Task: estimate the LDA result for C4H9NO4Se in Pc (at 4.5 GPa).
Answer: average electron effective mass 2.51 m0

Q: What does mBEEF give for LiCd₂GaS₄ in #82 (+1.5% biaxial strain parallel to (001))?
A: The average electron effective mass is 0.26 m0.

Q: What does TASK give for CdSe in #166?
A: The average electron effective mass is 0.17 m0.
When CdSe (phase not stated) is measured, the electron mass is 0.13 m_e (300 K, zincblende and wurtzite not distinguished).

Task: estimate the r2SCAN result for Y₃Ta₂N₅O₂ in #139 (at 5 GPa).
Answer: average electron effective mass 0.17 m0

Q: What does HSE06 give for Ir₂Sn₂SeS in #7?
A: The average electron effective mass is 2.37 m0.

Q: What does PBEsol+D3(BJ) give for C12H9NOS2 in P21/c (remark: doubtful)?
A: The average electron effective mass is 4.16 m0.

Q: What does rVV10 give for C₁₂H₁₂N₂Te₂ in #2 (at 6 GPa)?
A: The average electron effective mass is 0.64 m0.

Task: estimate the r²SCAN+D3(BJ) result for C₁₈H₈N₄O₂ in #12 (at 2 GPa) (remark: doubtful).
Answer: average electron effective mass 1.30 m0